With r²SCAN, we obtain for an O atom (bonded to 1 In, 1 Ga and 1 Zn; 3.41 Å from the defect) at interstitial H (charge +1; as a hydroxyl; nearest metals Ga at 2.4 Å, Zn at 2.4 Å, Zn at 2.6 Å, Zn at 2.9 Å and Zn at 3.2 Å) in a-InGaZnO4 cooled at a rate of 270 × 10¹² K/s (remark: such values missed their lab check; a learned potential made the glass) an electric quadrupole coupling constant C_Q of the O-17 nucleus of 4.60 MHz and a quadrupole asymmetry parameter η of 0.44.